DFT results

Q: What does DFT-r2SCAN give for the neutral H_i defect in tetragonal CoIrSc2 (space group P4/mmm) (32-site supercell)?
A: The largest shift of a host atom is 0.083 Å.

Q: What does DFT-r2SCAN give for a neutral B interstitial in LaMnSiN (space group P4/nmm) (32-atom cell)?
A: The largest shift of a host atom is 0.154 Å.

Q: What does DFT-r2SCAN give for the neutral B_i defect in hexagonal In2PtHf6 (space group P-62m) (27-site supercell)?
A: The largest shift of a host atom is 0.117 Å.

Q: What does DFT-r2SCAN give for the neutral Au_i defect in orthorhombic CuAg5Au6 (space group Immm) (36-site supercell)?
A: The largest shift of a host atom is 2.673 Å.